DFT results

cubic AuCu4In (space group F-43m, no. 216) | r²SCAN+SOC | density of states within about 0.2 eV of the Fermi energy: 0.379 states/eV per atom
cubic Cu3AsS4 (space group P-43m, no. 215), under uniaxial strain of -1% in the [110] direction | OFR2 | density of states within about 0.2 eV of the Fermi energy: 0.309 states/eV per atom | E(ε) − E(0): 0.632 meV atom⁻¹ | uniaxial stress (tension positive): -0.745 GPa
tetragonal RuRh2Zn (space group P4/mmm, no. 123) | SCAN | density of states within about 0.2 eV of the Fermi energy: 0.606 states/eV per atom | ⟨v_F⟩: 4.848 10⁵ m/s
cubic ZrCoNiZn (space group F-43m, no. 216), under uniaxial strain of +1% in the [111] direction | HSE06 hybrid DFT | density of states within about 0.2 eV of the Fermi energy: 0.660 states/eV per atom | ⟨v_F⟩: 3.939 10⁵ m/s | E(ε) − E(0): 0.873 meV atom⁻¹ | uniaxial stress (tension positive): 1.995 GPa
orthorhombic TiNb2VN4 (space group Pmm2, no. 25) | rVV10 | density of states within about 0.2 eV of the Fermi energy: 0.465 states/eV per atom
tetragonal TaPd2Ni (space group P4/mmm, no. 123) | r2SCAN meta-GGA | density of states within about 0.2 eV of the Fermi energy: 1.167 states/eV per atom | ⟨v_F⟩: 2.152 10⁵ m/s | spin polarization near the Fermi level: 49.17 % | largest on-site spin moment: 0.349 μB
monoclinic PdNiTe4 (space group P2/m, no. 10), +2.25% shear deformation between [001] and [010] | OFR2 | density of states within about 0.2 eV of the Fermi energy: 0.486 states/eV per atom
monoclinic PtPdSe4 (space group C2/m, no. 12), +0.75% isotropic strain within the (100) plane | r²SCAN+D3(BJ) | density of states within about 0.2 eV of the Fermi energy: 0.308 states/eV per atom | E(ε) − E(0): 1.206 meV atom⁻¹ | average in-plane stress (σ_xx + σ_yy)/2 (tensile > 0): 1.260 GPa
cubic Y2Sc6C (space group Fm-3m, no. 225) | WC | density of states within about 0.2 eV of the Fermi energy: 1.687 states/eV per atom
antiperovskite Gd3AlC | HSE06 hybrid DFT | density of states within about 0.2 eV of the Fermi energy: 0.287 states/eV per atom | spin polarization near the Fermi level: -30.20 % | largest on-site spin moment: 7.026 μB
MgZr3N (space group Pm-3m) | DFT (PBEsol) | density of states within about 0.2 eV of the Fermi energy: 0.473 states/eV per atom | G_VRH: 74.86 GPa | Young's modulus E in the Hill approximation: 189.7 GPa | C11: 241.3 GPa | C12: 83.08 GPa | C44: 72.16 GPa
Sr2Zn3 (space group Immm) | BLYP | density of states within about 0.2 eV of the Fermi energy: 0.590 states/eV per atom
tetragonal MnIr2Al3 (space group P4/mmm, no. 123) | SOGGA | density of states within about 0.2 eV of the Fermi energy: 0.443 states/eV per atom | spin polarization near the Fermi level: -72.99 % | largest on-site spin moment: 1.618 μB
monoclinic TaPd5 (space group C2/m, no. 12) | r2SCAN meta-GGA | density of states within about 0.2 eV of the Fermi energy: 0.452 states/eV per atom
tetragonal HfZnBi (space group I4/mmm, no. 139), with the lattice vectors of TiZnBi | DFT (PBEsol) | density of states within about 0.2 eV of the Fermi energy: 0.412 states/eV per atom
monoclinic W2SiGe (space group P2/m, no. 10), with the lattice vectors of Ti2SiGe | N12 (remark: doubtful: a control may not isolate what it is meant to, or may not be quite as described) | density of states within about 0.2 eV of the Fermi energy: 0.803 states/eV per atom | ⟨v_F⟩: 4.512 10⁵ m/s